First-principles data

HSE06 gives a Cd substitutional on Ga adjacent to a Cd substitutional on Ga (Cd_{Ga}–Cd_{Ga}) in wurtzite gallium mononitride (space group P6₃mc) (charge -1, spin 1/2, about Cs symmetry, nucleus: Ga with 4 N at 1.89 to 1.95 Å, 1.89 Å from the atom with the most spin, mean of 2 alike) (remark: the isotropic part lacks core polarization) a smallest-magnitude principal value of the ⁶⁹Ga hyperfine tensor of -80.4 MHz, a gallium-69 hyperfine parameter along the principal axis of second-strongest coupling of -81.5 MHz and a largest-magnitude principal value of the ⁶⁹Ga hyperfine tensor of -85.3 MHz.
HSE06 predicts that a Li substitutional on Ga adjacent to a Cl substitutional on O (Li_{Ga}–Cl_{O}) in monoclinic gallia (charge 0, spin 1/2, on the Ga site with 4 O at a mean 1.84 Å and the O site with 3 Ga at a mean 1.91 Å, about C1 symmetry, nucleus: Ga with 6 O at 1.92 to 2.08 Å, 2.0 Å from the atom with the most spin) (remark: the isotropic part lacks core polarization) has a smallest-magnitude principal value of the ⁶⁹Ga hyperfine tensor of -55.4 MHz, a gallium-69 hyperfine parameter along the principal axis of second-strongest coupling of -56.1 MHz and a largest-magnitude principal value of the ⁶⁹Ga hyperfine tensor of -56.9 MHz.